DFT results

## wurtzite ZnO (P63mc), -1.2% biaxial strain in the (10-10) plane
HSE06 hybrid DFT results
c: 5.173 angstrom
ρ_calc: 5.678 g/cm³
average distance from each atom to its closest neighbor: 1.976 angstrom
distance from oxygen to the closest atom in its first coordination shell: 1.976 angstrom
longest O–X distance (X = first-shell neighbor): 1.985 angstrom
lattice strain Δd/d0 of the (10-10) planes: 1.295 %
measured: unstrained ZnO (P63mc): a = 3.24, c = 5.18 Å (298 K); unstrained ZnO (hexagonal, P63mc): density 5606 kg/m³ (293 K)

## CoNi5Cu4 (No. 123), uniaxially strained by -1.6% along [100]
CHGNet 0.3.0 (machine-learned potential) results
ΔE vs. the undeformed cell: 1.440 meV atom⁻¹
σ (uniaxial, tension positive): -2.635 GPa

## Rb2LiAlH6 (No. 225)
DSH results
calculated electronic band gap: 4.4 eV

## TaNbV2Cr2 (No. 44)
DFT (PBEsol) results
enthalpy of formation: -0.1 eV/atom

## Ca2LaAg2In7 (No. 166)
HSE06 hybrid DFT results
remark: doubtful: it includes the strain energy of another functional's geometry
enthalpy of formation: -0.4 eV/atom

## SrLaAgSe3 (C2/m), -1.5% biaxial strain in the (010) plane
HSE06 hybrid DFT results
longest Ag–X distance (X = first-shell neighbor): 2.776 angstrom
lattice strain Δd/d0 of the (010) planes: 1.033 %

## W3MoCu2Al10 (No. 123)
EAM (force field) results
frequency of the lowest Γ-point optical mode (negative values denote imaginary frequencies): -28.15 cm^-1

## Mo2TaNbAs6 (No. 8), at 3 GPa
DFT (PBEsol) results
electronic density of states near the Fermi level (within about 0.2 eV): 0.451 states/eV per atom

## PdPtSe4 (No. 29)
revTPSS results
electronic density of states near the Fermi level (within about 0.4 eV): 0.619 states/eV per atom

## Zr5CdPb3 (P63/mcm), +1% biaxial strain in the (0001) plane
mTASK results
electronic density of states near the Fermi level (within about 0.4 eV): 0.658 states/eV per atom

## C36H30S6 (No. 2)
SCC-DFTB+LJ (tight binding) results
calculated lowest direct bandgap: 1.650 eV

## Fe8GaC4 (No. 87), in the unit cell of Fe8GaN4
HSE06 hybrid DFT results
net spin moment: 1.2 μB per atom

## Hf2Ti2SnS10 (No. 12), (100) plane strained biaxially by +2.4%, remaining dimensions unchanged
rev-vdW-DF2 results
orientationally averaged effective hole mass (harmonic average): 0.750 m_0
ΔE vs. the undeformed cell: 8.180 meV atom⁻¹
mean in-plane stress σ∥ (positive = tensile): 2.643 GPa

## V6CrRu (No. 65)
SevenNet-l3i5 (machine-learned potential) results
enthalpy of formation: -0.1 eV/atom

## CrPt7 (No. 139)
MACE-MPA-0 (machine-learned potential) results
frequency of the lowest Γ-point optical mode (negative values denote imaginary frequencies): 75.73 cm^-1

## Ni2AgCu5 (No. 25)
AM05 results
calculated electronic band gap: 0.0 eV